DFT results

Task: estimate the LDA result for TiV2Co6Sn3 (Immm) (at 4 GPa).
Answer: N(E) within ~0.4 eV of E$_F$ 1.140 states/eV per atom, spin polarisation of the electronic states near the Fermi level 2.02 % and largest atomic spin magnetic moment 0.868 μB

Task: estimate the RPA@r²SCAN result for wurtzite cadmium(II) oxide (relaxed from Cmc2_1).
Answer: formation enthalpy -1.18 eV/atom
Measurements on CdO (monteponite, Fm-3m) find a formation enthalpy of -61.7 kcal/mol (298 K).

Task: estimate the rVV10 result for vanadium(IV) telluride (#164).
Answer: N(E) within ~0.2 eV of E$_F$ 0.880 states/eV per atom, average v$_F$ 1.872 10⁵ m/s, spin polarisation of the electronic states near the Fermi level 75.60 % and largest atomic spin magnetic moment 1.386 μB

Q: What does LDA give for ordered Cs$_{0.8}$K$_{0.2}$H (#166)?
A: The atomic volume is 27.9 Å³ per atom.